1. MgIr2CoC (P4/mmm): PBEsol+DMFT highest long-lived on-site d-electron moment in the paramagnetic (PM) phase 0.626 μ_B, largest instantaneous d-shell magnetic moment 1.487 μ_B, mass enhancement m*/m 1.764
2. Mn2FeAl (P4/mmm): PBEsol+DMFT highest long-lived on-site d-electron moment in the paramagnetic (PM) phase 1.875 μ_B, largest instantaneous d-shell magnetic moment 2.612 μ_B